Calculated properties

1. low-density non-crystalline InGaZnO<sub>4</sub> (mass density 5.53 g/cm³), O atom (bonded to 1 In, 1 Ga and 1 Zn; to 1 In, 1 Ga and 2 Zn without the defect; 2.98 Å from the defect) at an O vacancy (charge +2; the missing O was bonded to 2 In and 1 Ga; nearest metals In at 2.4 Å, In at 2.5 Å, Ga at 2.9 Å, Ga at 3.0 Å and Zn at 3.1 Å): HSE06 on r²SCAN geometries (remark: such values missed their lab check; a learned potential made the glass) ¹⁷O QCC (C_Q) 5.43 MHz